vacancy-ordered double perovskite Cs2SnBr6 [Fm-3m] was studied in r2SCAN+D3(BJ) (remark: doubtful: it includes the strain energy of another functional's geometry), where its E_form equals -1.65 eV per atom.

BaSrMg₂In₆ [C222, no. 21] was studied in BLYP, where its computed band gap equals 0.00 eV.

Within HISS, a (100) surface slab of Co₃PtNi₂ (slab thickness of about 11 Å, indexed in the ordered cell, Ni atoms nearest the surface replaced with Fe) (remark: doubtful: the cells may be in different spin or electronic states, so their differences needn't come from the stated change) is found to have a D(E) averaged from about 0.2 eV below to about 0.2 eV above EF of 0.216 states/eV per atom, a spin polarization near EF of -5.37 % and a maximum spin magnetic moment on a single atom of 3.369 μ_B.

Within WC, the I(Te) defect (site 2 of 4) in AuGa₅Te₈ [C2, no. 5] (1/16 substitution) (remark: doubtful: it includes the strain energy of another functional's geometry) is found to have a substitution energy of 0.15 eV.

SrNi₄In₂ [I4/mcm, no. 140] was studied in DFT-PBEsol, where its V/N equals 16.9 Å3/atom.

Cs₃Bi₃S₃TeSe₂ [Cm, no. 8] was studied in DFT-PBEsol, where its GH equals 19.08 GPa, its modulus of elasticity (Hill average) equals 48.52 GPa, its highest Gamma-point phonon wavenumber of the calculated cell equals 215.9 cm^-1, its energy of mixing ΔE_mix (reference states: CsBiSTe and CsBiSSe, both in space group R3m) equals 6.640 meV per atom, its Poisson's ratio from the Hill-averaged bulk and shear moduli equals 0.272 and its polycrystalline P-wave velocity equals 3.178 km/s.

The neutral V(Li) defect in KLi₂F₃ [I4/mmm, no. 139] (relative to the pure elements, supercell of 54 atoms) was studied in r2SCAN+D3(BJ), where its defect formation enthalpy ΔHf equals 7.06 eV.

Within HSE12s, SrPdNiGa₅ [Imm2, no. 44] is found to have a D(E) averaged from about 0.2 eV below to about 0.2 eV above EF of 0.237 states/eV per atom.

Within DFT-HSE06, Ca₃Bi₂Sb [P3̄1m, no. 162] is found to have a computed E_LUMO − E_HOMO of 0.000 eV.

In the lab, undoped Ga0.25Al0.75As (alloy, F-43m) shows a band gap of 2.0 eV (300 K, indirect, Schottky barrier photoresponse). Within RS-DDH, the neutral Al(As) defect (site 4 of 4) in GaAl₃As₄ [P3m1, no. 156] (32 atoms per supercell) (remark: doubtful) is found to have a computed largest gap near EF of 0.314 eV, a total spin magnetic moment of the cell of 0.500 μ_B and a maximum spin magnetic moment on a single atom of 0.063 μ_B.

Within r2SCAN+SOC, Sc₂InSe [P6₃/mmc, no. 194] (remark: doubtful: it includes the strain energy of another functional's geometry) is found to have an E_form of -1.15 eV per atom.

Within BEEF-vdW, the (001) surface of Cu2HfSSe2 [C2/m] (19.9 Å film) is found to have an IP of 4.78 eV.